DFT results

According to rev-vdW-DF2, SiBr3Cl* → SiBr2Cl* + Br* on the Si-terminated TaSi2(10-12) surface has a Si-Br distance in the transition state (breaking bond) of 2.37 Å, a magnitude of the transition state's imaginary frequency (rigid slab) of 77 cm-1, a net Bader charge on the adsorbate in the transition state of -0.21 e and a zero-point correction to the forward barrier of -0.02 eV. According to rev-vdW-DF2, SiBrN(CH3)2* → SiN(CH3)2* + Br* on the Si-terminated NbSi2(10-12) surface has a Si-Br distance in the transition state (breaking bond) of 2.75 Å, a magnitude of the transition state's imaginary frequency (rigid slab) of 58 cm-1, a net Bader charge on the adsorbate in the transition state of -0.50 e and a zero-point correction to the forward barrier of -0.04 eV.